According to r²SCAN, W on Si's site at the Si core of the Lomer edge dislocation in SiC [F-43m] (Burgers vector 1/2⟨110⟩, line along ⟨110⟩, glide plane (001), core structure: 5/7 ring, one defect per 12.3 Å of line) (remark: the crystal between the cell's cores is strongly sheared) has a shortest interatomic distance to W at the core in charge state +2 of 1.93 angstrom, a net atomic charge of W at the dislocation core from Löwdin population analysis, charge state +2 of 1.23 e, a distance from the dislocation core center to the most stable site, q = +2 of 2.4 angstrom and a percentage excess in Voronoi volume, in the pristine core, at its preferred site in charge state +2 of 12.6 %.